Crystal & Space group & System & Theory & Result \\
\hline
yttrium scandium oxide (Y$_3$ScO) & Pm$\bar{3}$m & - & HISS & density of states N(E) averaged over approximately E$_F$ ± 0.2 eV 1.071 states/eV per atom \\
V-Pd compound VPd$_7$ & I4/mmm & uniaxial strain ε = -1% along [110] & HSE06 & density of states N(E) averaged over approximately E$_F$ ± 0.2 eV 0.425 states/eV per atom; energy relative to the unstrained structure 0.933 meV/atom; applied uniaxial stress (σ > 0 for tension) -2.272 GPa \\
ordered In$_{0.25}$Al$_{0.75}$ & C2/m & - & SCAN & density of states N(E) averaged over approximately E$_F$ ± 0.2 eV 0.411 states/eV per atom; average Fermi velocity 12.73 10⁵ m/s \\
L21 ScCu$_2$Ga & - & - & AM05 & density of states N(E) averaged over approximately E$_F$ ± 0.2 eV 0.342 states/eV per atom; average Fermi velocity 6.105 10⁵ m/s \\